When a pair made of C replacing B and a H interstitial defect (C_{B}–H_{i}) in c-BN (charge +1, spin 1/2, about C3v symmetry, nucleus: B with 4 N at 1.53 to 1.57 Å, 2.3 Å from the atom with the most spin, mean of 3 alike) is calculated with PBEsol on HSE06 geometries, the isotropic ¹¹B hyperfine coupling a is 18.3 MHz, the axial ¹¹B hyperfine coupling b (A∥ = a + 2b) is 2.26 MHz, the quadrupole coupling eQVzz/h of ¹¹B is 0.61 MHz and the net spin on the atom (in its Voronoi cell) is 0.021 electrons.